{"compound": "gaseous CoCp", "system": "name: (cyclopentadienyl)cobalt", "method": "G0W0@ωB97X-D3(BJ)//ωB97X-D3(BJ)", "remark": "not checked against measurements", "ionisation energy of occupied level 13, counted from the highest, degenerate levels grouped [eV]": 17.6, "ionisation energy of occupied level 14, counted from the highest, degenerate levels grouped [eV]": 22.0, "ionisation energy of occupied level 15, counted from the highest, degenerate levels grouped [eV]": 26.5}